Calculated properties

Within transition-state theory on HSE06-D3(BJ)//r2SCAN+rVV10, the reaction Hf(NO3)4 → Hf(NO3)3* + NO3* at a full inhibitor layer of acetic acid (bound by AcOH + OH* → C2H3O2* + H2O; 6.7 per nm²), less one molecule per cell, on amorphous HfO2 with 6.7 OH per nm² (1.19 nm² cell, gas at 10 Pa) (remark: not checked against measurements; an unconfirmed saddle; one patch of a glass that a learned potential made; the product can fall back, so it assumes a further step that takes 1 s; with estimated vibrations) is found to have a log10 of the net rate per site in s⁻¹, ignoring competing reactions (150 °C) of -18.3, a log10 of the net rate per site in s⁻¹, ignoring competing reactions (250 °C) of -17.3 and a log10 of the net rate per site in s⁻¹, ignoring competing reactions (350 °C) of -17.1.
Within transition-state theory on optB88-vdW//r2SCAN+rVV10, the reaction [C4H9O3P]H* + Ru(EtCp)(dmpd) → [C4H9O3P]Ru(EtCp)* + Hdmpd (Ru(EtCp)(dmpd) = (2,4-dimethylpentadienyl)(ethylcyclopentadienyl)ruthenium) at a full inhibitor layer of butylphosphonic acid (bound by BuPO3H2 + OH* → PC4H10O3* + H2O; 3.4 per nm²) on OH-terminated amorphous SiO<sub>2</sub> (4.1 OH nm⁻²) (1.45 nm² supercell, gas pressure 10 Pa) (remark: not checked against measurements; one patch of a glass that a learned potential made; the separated products may be too high; the slab has a lower form; with estimated vibrations) is found to have a log10 of the rate constant of desorption of the gaseous product in s⁻¹ (250 °C) of 3.2.
RuO4 adsorbed on a full inhibitor layer of 1-hexyne (bound by BuCCH → C6H9* + ½ H2; 5.6 per nm²), less one molecule per cell, on TiN (100), bare (A = 1.78 nm² per cell) was studied in transition-state theory on r2SCAN+rVV10 (remark: not checked against measurements; its electronic state is in doubt; the adsorbed precursor is ionized, so this holds only at about one per cell; with estimated vibrations), where its Arrhenius activation energy of molecular desorption (250 °C) equals 0.91 eV, its log10 of the prefactor of molecular desorption in s⁻¹ (250 °C) equals 15.4, its log10 of the rate constant of molecular desorption in s⁻¹ (150 °C) equals 4.5, its log10 of the rate constant of molecular desorption in s⁻¹ (250 °C) equals 6.6 and its log10 of the rate constant of molecular desorption in s⁻¹ (350 °C) equals 8.0.
The reaction LaCp3 → C15H14La* + H* (by C-H scission; LaCp3 = tris(cyclopentadienyl)lanthanum) at a full inhibitor layer of aniline (bound by aniline → C6H6N* + ½ H2; 2.7 per nm²) on bare W(110) (1.48 nm² cell, gas at 10 Pa) was studied in transition-state theory on rev-vdW-DF2//r2SCAN+rVV10 (remark: not checked against measurements; an unconfirmed saddle; assumes that the H is carried off; the inhibitors move aside, over an unknown barrier; with estimated vibrations), where its log10 of the net rate per site in s⁻¹, ignoring competing reactions (150 °C) equals -4.2, its log10 of the net rate per site in s⁻¹, ignoring competing reactions (250 °C) equals -3.9 and its log10 of the net rate per site in s⁻¹, ignoring competing reactions (350 °C) equals -3.7.